First-principles data

| formula | case | method | remark | thermodynamic threshold (T = 0 K) [eV] |
|---|---|---|---|---|
| gas-phase dissociative ionization e⁻ + SnH2(py) → SnH(py) + H⁺ + 2 e⁻ | py: pyridine | ωB97M-V//ωB97X-D3(BJ) | not checked against measurements | 16.19 |
| the gas-phase dissociative ionization e⁻ + B(tBu)Cl2 → B(tBu)Cl⁺ + Cl + 2 e⁻ | - | B2GP-PLYP-D3(BJ)//ωB97X-D3(BJ) | not checked against measurements | 11.49 |
| the gas-phase dissociative ionization e⁻ + RhOI2 → RhI2 + O⁺ + 2 e⁻ | - | ωB97M-V//ωB97X-D3(BJ) | not checked against measurements; a ground state's spin is unsure | 17.09 |
| gas-phase ion-pair dissociation e⁻ + SiH(OH) → Si(OH)⁺ + H⁻ + e⁻ | - | B2GP-PLYP-D3(BJ)//ωB97X-D3(BJ) | not checked against measurements | 9.12 |
| gas-phase dissociative electron attachment e⁻ + GaEt3 → GaEt2⁻ + C2H5 | - | CCSD(T)//ωB97X-D3(BJ) | not checked against measurements | 1.94 |
| the gas-phase ion-pair formation e⁻ + SiFClBrI → SiClBrI⁺ + F⁻ + e⁻ | - | r2SCAN-D4//ωB97X-D3(BJ) | not checked against measurements | 10.55 |
| ionizing collision of an electron with a free SnH2(OH)2 molecule producing SnH(OH)2 + H⁺ + 2e | - | ωB97M-V//ωB97X-D3(BJ) | not checked against measurements | 16.53 |
| reaction HfHF(g) + e⁻ → HfH⁻(g) + F(g) | - | B2GP-PLYP-D3(BJ)//ωB97X-D3(BJ) | not checked against measurements | 6.53 |